RPBE//rev-vdW-DF2 run on scission of surface-bound CNH2 into surface-bound NH2 and a carbon adatom on the Al termination of Al3Ti(110) finished: intrinsic activation energy of the surface step, from the adsorbed reactant = 0.87 eV
rev-vdW-DF2 run on CH3CCH(ads) → CH3CC(ads) + H(ads) on Si-terminated tetragonal MoSi2(112) (remark: this method missed its lab check) finished: intrinsic activation energy of the surface step, from the adsorbed reactant = 0.95 eV, ETS relative to the gas-phase reactant = -1.21 eV
PBEsol run on tetragonal P42/nmc phase of Hf0.5Zr0.5O2 with La on 6.25% of the cation sublattice, 1.56% of O sites vacant for charge compensation and a further 3.12% vacant without compensation, 0 GPa, Hf15Zr15La2O61 quasirandom supercell, single configuration (remark: not checked against measurements; the tetragonal cell is distorted, and is tetragonal only on average) finished: direction-averaged optical permittivity = 5.85
r2SCAN+rVV10 run on amorphous SiO2 with a methylated surface, used as a model of SiOCH, having 2.8 Si-CH3 and 1.4 OH per square nanometer, tricarbonyl(1,3-cyclohexadiene)ruthenium adsorbed on a full inhibitor layer of bis(dimethylamino)dimethylsilane (bound by SiMe2(NMe2)2 + H* → SiC4H12N* + C2H7N; 0.7 per nm²), 1.45 nm² surface unit cell (remark: not checked against measurements; one patch of a glass that a learned potential made; the slab may have a lower form) finished: molecular adsorption energy (negative if bound) = -0.63 eV
RPBE//r2SCAN+rVV10 run on Cl:Si(111) surface, reaction SiH3(g) + Cl* → SiH3Cl(g) (abstraction by a radical) at a surface Si atom, 1.15 nm² surface cell (remark: r2SCAN+rVV10 missed its lab check on barriers; a barrierless path may exist) finished: activation energy from the adsorbed state = 0.15 eV, TS energy relative to isolated reactants = 0.20 eV, reverse energy barrier from the product state before desorption = 0.87 eV, overall barrier for reaction and desorption, taken as the largest uphill energy difference from any earlier to any later state = 0.20 eV
r2SCAN+rVV10 run on hydrogen adatom on cobalt (0001) (remark: not checked against measurements) finished: adatom binding energy relative to the free atom (negative = bound) = -3.022 eV
B2GP-PLYP-D3(BJ)//ωB97X-D3(BJ) run on gaseous GaMe2(NH2), name: amidodimethylgallium (remark: not checked against measurements; the ion is at best metastable) finished: electron affinity (adiabatic) = -0.34 eV, VDE (anion) = 0.39 eV
PBE0-D3(BJ)//ωB97X-D3(BJ) run on gas-phase dissociative ionization e⁻ + MoCl3(PMe3) → MoCl2(PMe3) + Cl⁺ + 2 e⁻ (remark: not checked against measurements; a ground state's spin is unsure) finished: thermodynamic energy threshold E_thr at 0 K = 16.59 eV
r2SCAN run on amorphous indium gallium zinc oxide with an atomic ratio of In:Ga:Zn = 1:4:1, Ga atom (bonded to 4 O; to 5 O without the defect; 2.05 Å from the defect) at an O vacancy (charge +2; the missing O was bonded to 3 Ga; nearest metals Ga at 2.0 Å, Ga at 2.1 Å, Ga at 2.2 Å, Ga at 2.9 Å and Ga at 3.5 Å) (remark: such values missed their lab check; a learned potential made the glass; includes a lasting rearrangement of the glass; the sign means little, as η is near 1) finished: C_Q(⁷¹Ga) = 20.0 MHz, EFG tensor asymmetry = 0.93
dielectric-dependent range-separated hybrid r2SCAN run on C substituting for Se in free-standing monolayer GaSe (remark: the defect holds the carrier little better than the perfect sheet does; such values missed their lab check) finished: (+2/+1) charge transition level above the VBM = -0.06 eV, (+2/+1) charge transition level below the CBM = 3.80 eV, absolute (+2/+1) transition level (vacuum level = 0) = -6.85 eV, (-1/-2) charge transition level above the VBM = 3.80 eV, (-1/-2) charge transition level below the CBM = -0.06 eV, absolute (-1/-2) transition level (vacuum level = 0) = -3.00 eV
r2SCAN+rVV10 run on organosilicate glass (SiCOH) with CH3/Si = 1 (Si22C22O33H66 model), reaction Si-CH3 + HCl → Si-Cl + CH4 of one molecule with one Si-CH3 bond, arithmetic mean across 3 typical bonds (remark: barely checked against measurements; the glass is a bond-switching model; probably about 0.2 eV too low, to judge by coupled cluster on molecules) finished: energy of the transition state with respect to the separated reactants (free molecule and glass) = 1.60 eV, barrier height from the molecule's lowest-energy configuration adjacent to the bond = 2.08 eV
r2SCAN with HSE06 band edges + a polaron self-interaction correction run on alpha-Al2O3 in R-3c, interstitial K (remark: a lower state may be missing; the host's gap may be too narrow) finished: (+1/0) charge transition level above the VBM = 6.55 eV, (+1/0) charge transition level below the CBM = 1.56 eV